Calculated properties

compound  symmetry  system  theory  result
CuPd$_2$Li$_3$  P-3m1, trigonal  -  r²SCAN  formation enthalpy -0.24 eV/atom
Be$_4$CuPt  R3m, rhombohedral  -  r²SCAN  crystal density 8.39 g/cm³; decomposition energy ΔE$_d$ (compound minus competing phases) 108 meV per atom; E$_{coh}$ per atom 4.45 eV/atom; electronic density of states at the Fermi level N(E$_F$) 0.31 per eV per atom
Mo$_3$KS$_3$  P6$_3$/m, hexagonal  wavelength: 633, thickness: 10  r2SCAN+rVV10  plasma energy (minimum over polarisation directions) 0.03 eV; plasma frequency anisotropy ω$_p$,mid/ω$_p$,max along the principal axes 0.01; optical transmission window width above the lowest-energy plasmon 1.19 eV; reflectance at 633 nm 34 %; −ε′/ε″ (633 nm) 0.00; CIELAB L* 67
ZnMgRb$_4$O$_4$  I222, orthorhombic  -  HSE  theoretical E$_g$ 3.75 eV